We ran MS2 on ordered In0.25Al0.5Ga0.25P0.25As0.75 (#6) (ε_biax = +0.5% in the (001) plane) (remark: doubtful) and found that its electron effective mass is 0.18 electron masses.
When ordered SnGe0.5Si1.5N4 (#6) is calculated with HSE06 hybrid DFT, the theoretical smallest direct gap is 3.371 eV.
We ran DFT (PBEsol) on ordered Zr0.5Ti0.5Si (#11) and found that its shortest distance from Si to its first shell of neighbours is 2.413 Å and its longest distance from Si to its first shell of neighbours is 2.839 Å.
When Ca4MnFe8O17 (C2) is calculated with r2SCAN meta-GGA, the largest spin moment on one atom is 4.280 μB.
We ran DFT (PBEsol) on hexagonal close-packed elemental magnesium (ε_biax = -3.6% in the (11-20) plane) and found that its lattice constant a is 3.116 Å, its lattice constant c is 4.985 Å, its density is 1.858 g/cm³, its mean distance to the nearest neighbour is 3.085 Å, its shortest distance from Mg to its first shell of neighbours is 3.085 Å and its longest distance from Mg to its first shell of neighbours is 3.294 Å. In experiments on unstrained Mg (P63/mmc), the density is 1750 kg/m³, or 1.75 g/cm³ (250 K). In experiments on unstrained Mg (cph, P63/mmc), a = 3.21, c = 5.21 Å.
We ran GW (G₀W₀@LDA) on tetragonal lead(II) titanate (#99) and found that its theoretical band gap is 3.2 eV.
We ran PET-OMat-S (machine-learned potential) on LaNi2SnSi (#107) and found that its formation energy is -0.6 eV per atom.
We ran PW91+U on a sheet of copper tungsten sulfide (in-plane uniaxial ε = +4%, ⊥ shortest lattice translation) and found that its electron affinity is 4.3 eV.